Computed values

With DFT (PBEsol), we obtain for Cd2PtO4 in Cmmm (remark: without LO-TO splitting) a highest Γ-point phonon frequency of 556 1/cm.
Calculations on rhombohedral HgCd7SeTe7 in R3m, rhombohedral with DFT (PBEsol) yield a cell volume per atom of 33.5 Å3/atom.